DFT results

an extra Y atom in amorphous Pd80Si20 (relaxed from the largest voids, mean over sites) was studied in PBEsol on r2SCAN geometries (remark: the same calculation in r2SCAN missed its lab check; a learned potential made the glass; single hops understate the barrier to diffusion), where its minimum single-hop barrier equals 1.03 eV.

Within r2SCAN, an O atom (bonded to 3 Ga; 3.05 Å from the defect) at an O vacancy with one H 2.6 Å away (charge -1; as H on metal; the missing O was bonded to 4 Ga; the metals nearest to the vacant site are Ga at 1.5 Å, Ga at 1.8 Å, Ga at 2.3 Å, Ga at 2.3 Å and Ga at 3.3 Å) in glassy Ga2O3 (remark: not checked against measurements; a learned potential made the glass; metals trap two of the electrons; without the cell's charged background, about 0.2 eV higher per unit of positive charge; with the core hole its sign may differ) is found to have a ΔE_B(O 1s, initial state) with respect to the pristine-film O average of -0.13 eV and an initial-state O 1s core-level binding energy shift relative to the same atom in the defect-free structure of -0.19 eV.

the ligand redistribution Hf(C2H5)2F2(g) + Zn(C2H5)2(g) → Hf(C2H5)3F(g) + Zn(C2H5)F(g) was studied in collision-limit rate theory on PBE0-D3(BJ)//ωB97X-D3(BJ) (remark: not checked against measurements; no saddle was found, and the real rate may be far lower; one step's saddle wasn't found in DFT), where its upper limit to log₁₀ k at 100 °C (high-pressure limit, k in cm³ molecule⁻¹ s⁻¹) equals -27.0, its upper limit to log₁₀ k at 200 °C (high-pressure limit, k in cm³ molecule⁻¹ s⁻¹) equals -23.4, its upper limit to log₁₀ k at 300 °C (high-pressure limit, k in cm³ molecule⁻¹ s⁻¹) equals -21.0 and its upper limit to log₁₀ k at 400 °C (high-pressure limit, k in cm³ molecule⁻¹ s⁻¹) equals -19.3.

an added nickel atom in amorphous SiO2 of normal density made by bond switching (E_F = E_g/2 above the VBM) was studied in r2SCAN+rVV10 on r2SCAN geometries (remark: not checked against measurements; the glass is a bond-switching model), where its lowest-energy charge state equals 1 e.